Computed values

Task: estimate the MACE-MPA-0 (machine-learned potential) result for ZrPdAuIn (F-43m) (+2% biaxial strain in the (111) plane, other dimensions held).
Answer: strain energy Es 12.12 meV/atom and mean in-plane stress (negative in compression) 4.846 GPa

Task: estimate the PET-MAD-S 1.6 (machine-learned potential) result for La2SbSe (Fd-3m) (+2.4% biaxial strain in the (001) plane).
Answer: strain energy Es 16.25 meV/atom and mean in-plane stress (negative in compression) 3.248 GPa

Task: estimate the r²SCAN result for LiCN (Pnma) (+1.2% shear strain between [001] and [010]).
Answer: strain energy Es 0.142 meV/atom and σ_shear 0.061 GPa

Task: estimate the PET-OMat-S+D3(BJ) (machine-learned potential) result for HfTi3O8 (Cm) (+2% biaxial strain in the (100) plane).
Answer: strain energy Es 7.864 meV/atom and mean in-plane stress (negative in compression) 5.081 GPa

Task: estimate the PET-OMat-S (machine-learned potential) result for MgZn₆Te₇ (#160) (+1.5% (112̄0) biaxial strain).
Answer: strain energy Es 3.138 meV/atom and mean in-plane stress (negative in compression) 1.116 GPa

Q: What does PET-MAD-S 1.6 (machine-learned potential) give for KTlCl₄ (#88) (biaxially strained by +4.5% in the (100) plane, cell otherwise fixed)?
A: The strain energy Es is 9.773 meV/atom and the mean in-plane stress (negative in compression) is 0.987 GPa.

Task: estimate the HSE result for Cd₂Zn₄STe₂Se₃ (#8) (-3% (001) biaxial strain) (remark: doubtful: two programs disagree under PBEsol).
Answer: strain energy Es 17.26 meV/atom

Q: What does r²SCAN give for Si₇Ge₂Sn₅ (#160) (-0.8% (101̄0) biaxial strain)?
A: The strain energy Es is 1.601 meV/atom and the mean in-plane stress (negative in compression) is -1.197 GPa.